TiPd2 (space group Fmmm)
functional: WC
density of states within about 0.4 eV of the Fermi energy: 0.647 states/eV per atom